First-principles data

Compound & Case & Functional & Remark & log10 of the ratio of the uptake rate on H-terminated Ge to that on SiOCH at 250 °C & log10 of the ratio of the uptake rate on H-terminated Ge to that on SiOCH at 350 °C \\
\hline
Ge(100)-(2×1), with one H on each dimer atom versus methylated amorphous SiO2 (a model of SiOCH), with 2.8 Si-CH3 and 1.4 OH per nm² & initial uptake of bis(ethylcyclopentadienyl)ruthenium with no inhibitor, precursor at 10 Pa & transition-state theory on rev-vdW-DF2//r2SCAN+rVV10 (no better than guessing on published processes) & this method missed its lab check on sticking probabilities; first steps on ideal surfaces, not a film's selectivity; one patch of a glass that a learned potential made; the slab may have a lower form; this approach missed its lab check on selectivity; uptake on SiOCH may be too high & 1.9 & 1.8 \\